Simulation summary

| crystal | space group | functional | result |
|---|---|---|---|
| tetragonal ordered Mg₀.₅Cd₀.₂₅Zn₀.₂₅Se | I4̄2m, #121 | r2SCAN+rVV10 | principal EFG component V_zz at the Zn site -0.44 ×10²¹ V/m²; asymmetry parameter of the electric field gradient at Zn 0.00; unsigned quadrupole coupling constant (QCC) of Zn 1.31 MHz; highest pure quadrupole resonance frequency of zinc 0.393 MHz; principal EFG component V_zz at the Se site 7.78 ×10²¹ V/m²; asymmetry parameter of the electric field gradient at Se 0.99 |
| monoclinic ScZnSb₂ | Cm, #8 | DFT (r2SCAN) | ε″ (interband, 3 eV) 16; ε″ (interband, 5 eV) 8.6 |
| triclinic NaYGe₂Br₈ | P1̄, #2 | r2SCAN+rVV10 | mean net atomic charge of Na from Bader analysis 0.87 e; mean net atomic charge of Y from Bader analysis 2.09 e; mean net atomic charge of Ge from Bader analysis 1.04 e; mean net atomic charge of Br from Bader analysis -0.63 e |
| monoclinic Tl₃Y₂PuTe₆ | C2/m, #12 | r2SCAN+rVV10 | n-type DOS effective mass 10 mₑ; conduction-band effective DOS at 300 K 8.4e+20 cm^-3; separation between the lowest conduction band and the next one of the same spin 0.03 eV; hole effective mass m_p* 0.43 mₑ; hole density-of-states effective mass 0.45 mₑ; 300 K effective density of valence-band states N_V 7.4e+18 cm^-3 |
| tetragonal BaRh₂B₂N | I4/mmm, #139 | DFT (r2SCAN) | Ba 5d projected DOS at the Fermi level (states/eV per Ba atom) 0.11; Rh 4d projected DOS at the Fermi level (states/eV per Rh atom) 0.33; B 2p projected DOS at the Fermi level (states/eV per B atom) 0.11; N 2p projected DOS at the Fermi level (states/eV per N atom) 0.057 |
| orthorhombic La₂Ni₅Cu₅ | Pmmm, #47 | DFT (r2SCAN) | average atomic basin volume of lanthanum from Bader analysis 20.0 Å^3; average atomic basin volume of nickel from Bader analysis 14.0 Å^3; average atomic basin volume of copper from Bader analysis 13.1 Å^3 |
| monoclinic Nb₂PdSi₂ | C2/m, #12 | DFT (r2SCAN) | heat of formation -0.7 eV atom⁻¹ |
| trigonal K₃NaPu₂O₉ | P3̄m1, #164 | DFT (r2SCAN) | theoretical minimum vertical gap between the valence and conduction bands 1.68 eV; theoretical electronic band gap E_g with SOC included 1.25 eV |
| Mn3InSb5 | P6/mmm | DFT (r2SCAN) | volume per atom 24 A^3/atom |
| CsNiNbO2F4 | C2 | r2SCAN+U | CBM effective mass 2.00 mₑ |
| tetragonal TiTaFeRu | P4mm, #99 | DFT (r2SCAN) | volume-normalized absorption cross section of a small nanosphere in water (400–700 nm) 8.9 μm²/μm³; volume-normalized absorption cross section of a small nanosphere in water (700–1350 nm) 4.1 μm²/μm³ |
| Mg2TiAu3 | P4/mmm | DFT (r2SCAN) | modulus of rigidity (G) 40.1 GPa; elastic modulus 107 GPa; Poisson's ratio 0.33; D_calc 11 g/cm³; hydrostatic bulk modulus 107 GPa; A_U 1.6 |